First-principles data

* CsH2PO3 (P21/c): r²SCAN ω$_{max}$(Γ) without LO-TO splitting 3056 1/cm, wavenumber of the most intense Raman band in the 700–1400 cm⁻¹ region 1056 1/cm, Raman efficiency of the most intense line between 700 and 1400 cm⁻¹ 40.3 10⁻⁹ per cm and steradian, integrated intensity of the strongest Raman peak between 700 and 1400 cm⁻¹ relative to the whole spectrum 16 %, differential Raman cross-section per unit volume summed over all non-LO lines between 700 and 1400 cm⁻¹ 80.9 10⁻⁹ per cm and steradian
* ZnNi$_{2}$Sc$_{2}$ (No. 127): r²SCAN magnetic moment 0.00 Bohr magnetons per atom
* Bi$_{4}$Hf$_{5}$ (No. 193): r²SCAN G 34 GPa, elastic modulus (E) 91 GPa
* Al$_{16}$Ni$_{3}$Sc$_{4}$ (No. 123): r²SCAN plasma frequency anisotropy ω$_{p}$,mid/ω$_{p}$,max along the principal axes 1, integrated solar absorptance A$_{sol}$ of an optically flat surface 42 %, luminous transmittance in daylight (10 nm film) 16 %, Q$_{LSP}$ (−ε′/ε″) at 633 nm 0.00, R(633 nm) 54 %, absolute reflectance anisotropy between polarizations at 633 nm 1 points
* Zn$_{3}$CdO$_{4}$ (No. 156): r²SCAN LTC in the direction of easiest heat flow at room temperature from the phonon Boltzmann equation at the r2SCAN level 15.49 W m-1 K-1
* Heusler FeCo$_{2}$Ge (No. 225): r2SCAN, with independent particles optical constant k of the film at 193 nm 2.04, optical constant n of the film at a wavelength of 193 nm 2.20
* W$_{2}$N (No. 141): HSE calculated energy band gap 0.00 eV
* langasite-type NbAl$_{3}$Sr$_{3}$Si$_{2}$O$_{14}$, temperature: 300, mass of: Sr, mass: 40.1: Boltzmann equation in the hybrid HSE06, with Sr's mass set to 40.1 average lattice thermal conductivity at room temperature from the Boltzmann transport equation (HSE06, mass of one element changed) 2.83 W m-1 K-1, lattice thermal conductivity along the most conductive direction at room temperature from the Boltzmann transport equation (HSE06, atomic mass of one element changed) 3.47 W m-1 K-1, lattice thermal conductivity along the least conductive direction at room temperature (BTE, HSE06, atomic mass of one element changed) 2.51 W m-1 K-1, κ$_{L}$,max/κ$_{L}$,min at room temperature (HSE06 phonon BTE, mass of one element altered) 1.39, HSE06-BTE mean phonon thermal conductivity κ$_{ph}$ at room temperature with no isotope disorder and the mass of one element substituted 2.85 W m-1 K-1, mean frequency-normalised phonon broadening at room temperature from HSE06 Boltzmann transport with one element's atomic mass artificially changed 2.11 %